Simulation summary

At the DFT (r2SCAN) level, the (001) face of monoclinic Ca$_{2}$Te$_{7}$O$_{16}$ (space group No. 5) shows a specific surface energy of 0.1 J m-2.
According to DFT (r2SCAN), the (110) face of antifluorite Mg$_{2}$Ge has a specific surface energy of 0.8 J m-2.
At the DFT (r2SCAN) level, the (01$\bar{1}$5) face of rhombohedral InAlO$_{3}$ (space group No. 161) shows a specific surface energy of 1.7 J m-2.
According to DFT (r2SCAN), the (20$\bar{2}$1) face of hexagonal LuAlO$_{3}$ (space group No. 194) (remark: may be polar) has a specific surface energy of 1.3 J m-2.
According to DFT (r2SCAN), the (101) surface of Li2MgSiTe4 (space group I-4) (remark: may be polar) has a specific surface energy of 0.4 J m-2.
According to DFT (r2SCAN), the (100) surface of RuO2 (space group Pa-3) has a specific surface energy of 1.8 J m-2.
According to r2SCAN+rVV10, the (012) face of monoclinic TlHg$_{2}$Cl$_{5}$ (space group No. 11) has a specific surface energy of 0.2 J m-2.
According to DFT (r2SCAN), the (10-14) surface of Fe3Al7N10 (space group R3m) (remark: may be polar) has a specific surface energy of 2.2 J m-2.
According to DFT (r2SCAN), the (10$\bar{1}$4) face of rhombohedral ZrTiN$_{2}$ (space group No. 166) has a specific surface energy of 1.5 J m-2.
According to DFT (r2SCAN), the (103) surface of Fe3Cu2Au3 (space group P4/mmm) has a specific surface energy of 1.4 J m-2.
At the r2SCAN+rVV10 level, the (203) face of orthorhombic CSe$_{2}$ (space group No. 64) shows a specific surface energy of 0.1 J m-2.
At the DFT (r2SCAN) level, the (100) face of monoclinic Ag$_{2}$PdO$_{3}$ (space group No. 8) (remark: may be polar) shows a specific surface energy of 0.8 J m-2.